Computed values

Bi₄AgF₁₃ (I4̄) by r²SCAN shifted to the HSE06 gap+SOC => n(0) 1.82, electronic contribution to the dielectric constant 3.31, 589 nm refractive index 1.85, Δn(λ → ∞) 0.014, Δn(589 nm) 0.017, Abbe value 39
GaIn₂Sr (P4/nmm) by r2SCAN meta-GGA => 4p-projected electron count per Ga site in the occupied bands 2.5, normalized first moment of the occupied Ga 4p projected density of states about E_F -2.90 eV
Mg3Nb2O8 (C2/m) by r2SCAN meta-GGA => valence-band separation E_v1 − E_v2 0.40 eV
CaB₂O₄(I) by HSE06 hybrid DFT => computed direct gap E_g^dir 7.29 eV, computed band gap including spin-orbit coupling 7.12 eV
V₂Ba₂RbF₁₁ (I4/mmm) by r²SCAN+U => electron effective mass in the ab plane 17 mₑ
Na7O2BrCl2 (I4/mmm) by r2SCAN meta-GGA => formation energy per atom -1.68 eV per atom
AgCu₃ (P1̄) by r2SCAN meta-GGA => small-sphere absorption in water over the 400–700 nm range 31 μm²/μm³, small-sphere absorption in water over the 700–1350 nm range 0.82 μm²/μm³
NaLaTeS (R-3m) by r²SCAN+rVV10 => Bader volume averaged over Na sites 10.5 Å3, Bader volume averaged over La sites 22.6 Å3, Bader volume averaged over Te sites 55.8 Å3, Bader volume averaged over S sites 31.2 Å3
C14H14Cu2I2N4 (P-1) by r²SCAN+SOC => VB spin splitting 0.00 meV, spin-splitting parameter α of the valence band 0.00 eV Å, spin-orbit-induced spin splitting in the conduction band 0.00 meV, conduction-band spin-splitting constant α 0.00 eV Å
Y₂CaS₃ (P3̄m1) by r2SCAN meta-GGA => Im ε_inter at ħω = 3 eV 0.68, Im ε_inter at ħω = 5 eV 4.2
PaTlKBr₆ (P3̄1c) by r²SCAN+rVV10 => energy separation to the next valence band of the same spin 0.00 eV, absolute energy difference between the majority- and minority-spin VBMs 1.74 eV
Co₂LiF₆ (P4₂nm) by r²SCAN+U shifted to the HSE06 gap => computed energy difference ΔE (absorption onset minus band gap) 0.08 eV, direct absorption edge (α = 10 μm⁻¹) 3.00 eV, direct absorption coefficient at 589 nm 0.62 per μm, ideal solar conversion efficiency of a 0.5 micron thick PV cell without phonon-assisted absorption 11.0 %
In₆ScCa₅ (Immm) by r2SCAN meta-GGA => ħω_p (intraband, unscreened) 4.15 eV, lowest principal unscreened plasma frequency 4.01 eV, lowest plasmon energy ħω_pl 11.45 eV, localized surface plasmon resonance quality factor −ε_1/ε_2 at 633 nm 0.39, absorptance averaged over the solar spectrum in the opaque limit 36 %, T_vis of a 10 nm film 26 %
KCOF3 (P21/c) by HSE06 hybrid DFT => computed electronic band gap 8.63 eV
HgTeO3 (P-1) by r²SCAN shifted to the HSE06 gap => principal index of refraction at λ = 589 nm with vibration direction 46° from c 2.21, 589 nm refractive index along an indicatrix axis inclined at 42° to b 2.22, real part of the refractive index at 589 nm with the electric field 26° off the a axis 2.25
N₂S₄O₂ (P1̄) by r²SCAN+rVV10 => electron effective mass along a direction 11° from [100] 1.5 mₑ, electron effective mass along a direction 15° from [001] 2.5 mₑ, effective mass of electrons (6° from the normal to the a–c plane) 34 mₑ
Np₂Ba₂O₇ (Imma) by HSE06 hybrid DFT => computed direct gap E_g^dir 2.52 eV
Ag₃MgBa (P6₃/mmc) by r2SCAN meta-GGA => Im ε_inter at ħω = 0.5 eV 36, Im ε_inter at ħω = 0.75 eV 46, Im ε_inter at ħω = 1 eV 27, Im ε_inter at ħω = 1.25 eV 21, Im ε_inter at ħω = 1.5 eV 20, Im ε_inter at ħω = 2 eV 13
MgNi2Pt9 (P4/mmm) by r2SCAN meta-GGA => theoretical density 18 g/cm^3
C₁₆H₂₂N₂O₂₀P₄Zn₃ (P1̄) by r²SCAN+rVV10 => minimum H–O interatomic distance 0.97 angstrom, minimum N–H interatomic distance 1.04 angstrom, minimum H–C interatomic distance 1.08 angstrom, minimum C–O interatomic distance 1.24 angstrom, NN C–C separation 1.38 angstrom, minimum P–O interatomic distance 1.50 angstrom
Na2ClF6 (P21/c) by r2SCAN meta-GGA => minimum Cl–F interatomic distance 1.79 angstrom, minimum Na–F interatomic distance 2.26 angstrom
C₁₃H₉AuCl₃N (P1̄) by r²SCAN+rVV10 => hole mass 18° off [11̄0] 10 mₑ, hole mass 18° off [111̄] 22 mₑ, hole effective mass m_h* at 18° from [001] 33 mₑ
C₁₄H₁₂N₄O₄ (Pc) by r²SCAN+rVV10 => 2p-projected electron count per N site in the occupied bands 3.2, centroid of the occupied N 2p PDOS (E_VBM = 0) -6.02 eV
ZnKBP₂O₈ (C2/c) by r2SCAN meta-GGA => K_0 42 GPa